DFT results

When Fe5Si (10-13) (space group P-3m1) is calculated with r2SCAN meta-GGA, the surface energy is 2.45 J/m². When PtIn31Te16Se32 (110) (space group Cm) is calculated with r²SCAN+rVV10 (remark: may be polar), the surface energy is 0.46 J/m². When the (213) surface of Ag2CdSiO4 (space group I-4) is calculated with r2SCAN meta-GGA, the surface energy is 0.67 J/m². When Li3MnGa4 (114) (space group I4/mmm) is calculated with r2SCAN meta-GGA (remark: perhaps lowered by a distortion), the surface energy is 0.74 J/m². We ran r2SCAN meta-GGA on Zr4PdGa (101) (space group P4/mcc) and found that its surface energy is 1.78 J/m². We ran r2SCAN meta-GGA on YMgSn2 (001) (space group I-42m) and found that its surface energy is 0.79 J/m². When CuAlSnS4 (001) (space group Imma) is calculated with r2SCAN meta-GGA, the surface energy is 0.50 J/m². We ran r2SCAN meta-GGA on SrSm2FeSe5 (213) (space group I4/mcm) and found that its surface energy is 0.54 J/m². We ran r²SCAN+rVV10 on Gd2Os (001) (space group P21/m) and found that its surface energy is 1.15 J/m². When Ba8Ag7CuTe8F8 (100) (space group I-4m2) is calculated with r²SCAN+rVV10, the surface energy is 0.69 J/m². When CsSbS2 (100) (space group P21/c) is calculated with r2SCAN meta-GGA, the surface energy is 0.08 J/m². When the (11-1) surface of Ca2Si5N8 (space group Cc) is calculated with r2SCAN meta-GGA (remark: may be polar), the surface energy is 2.17 J/m². When Ce3Bi2S (010) (space group Immm) is calculated with r2SCAN meta-GGA, the surface energy is 0.52 J/m². When wurtzite-derived Mg2SbN3 (110) is calculated with r²SCAN+rVV10, the surface energy is 1.93 J/m². When Mg2WO5 (100) (space group Cmcm) is calculated with r2SCAN meta-GGA, the surface energy is 0.84 J/m². We ran r²SCAN+rVV10 on AgCuHgSnSe4 (101) (space group I-4) and found that its surface energy is 0.42 J/m². We ran r2SCAN meta-GGA on C15 yttrium dialuminide (211) and found that its surface energy is 1.43 J/m². When the (111) surface of CaCu2Sn2 (space group P4/nmm) is calculated with r2SCAN meta-GGA, the surface energy is 0.84 J/m². When the (02-21) surface of Ca2Al3Si (space group R-3m) is calculated with r2SCAN meta-GGA, the surface energy is 0.96 J/m². We ran r2SCAN meta-GGA on Li2SrMg10 (111) (space group Fmmm) and found that its surface energy is 0.66 J/m². We ran r2SCAN meta-GGA on CoNiAl2 (103) (space group P4/mmm) and found that its surface energy is 2.28 J/m². We ran r2SCAN meta-GGA on Rb5YO4 (001) (space group Pmmn) and found that its surface energy is 0.35 J/m². When K2Ag2SnSe4 (010) (space group P2/c) is calculated with r²SCAN+rVV10, the surface energy is 0.41 J/m². When defect stannite zinc gallium selenide (101) is calculated with r2SCAN meta-GGA, the surface energy is 0.51 J/m². When Ni3Bi2S2 (111) (space group I213) (nonmagnetic calculation) is calculated with r²SCAN+rVV10, the surface energy is 0.86 J/m². We ran r2SCAN meta-GGA on the (101) surface of BiMg4Ga7Sn4N16 (space group I-4) and found that its surface energy is 1.59 J/m². We ran r2SCAN meta-GGA on Ga15CrSi16O48 (010) (space group Cm) and found that its surface energy is 1.55 J/m². We ran r2SCAN meta-GGA on Ag3SbO4 (110) (space group P-43n) and found that its surface energy is 0.39 J/m². When Hg2Cd2ZnTe5 (100) (space group C2) is calculated with r2SCAN meta-GGA, the surface energy is 0.21 J/m². When murdochite-type Mg6MnO8 (100) is calculated with r2SCAN meta-GGA, the surface energy is 1.14 J/m². When the (101) surface of MgNb2O6 (space group P21/c) is calculated with r2SCAN meta-GGA, the surface energy is 0.91 J/m². We ran r²SCAN+rVV10 on the (101) surface of K2Te3 (space group Pnma) and found that its surface energy is 0.27 J/m².